DFT results

* NaVOH3 (P-1): HSE06 (remark: not the ground state) net moment 0.17 μB per atom
* PbHgBr4, freestanding sheet: HSE06@PBE calculated band gap 2.90 eV
* InGa3P2As2 (Pmm2), ε_biax = +0.5% in the (001) plane: BLYP mean electron mass 0.05 electron masses
* Li4VH4 (I4/m): SevenNet-l3i5 (machine-learned potential) (remark: not the ground state; doubtful: it relaxed to a cell whose proportions differ from the given one's by over 8%) energy of formation -0.17 eV per atom
* iron(III) antimonate (F222), ε_biax = +2.4% in the (100) plane: PBE+U net moment 0.00 μB per atom
* HfCrN2 (P-6m2), on the lattice of HfMoN2: PBE (remark: doubtful) density of states within about 0.2 eV of the Fermi level 0.447 states/eV per atom, mean Fermi velocity 1.417 10⁵ m/s
* RbFeAs3O9 (P-6c2): PBE+U net moment 0.00 μB per atom
* sodium yttrium tetrafluoride (R-3m): SevenNet-0 (machine-learned potential) (remark: without LO-TO splitting) top optical phonon 433 cm⁻¹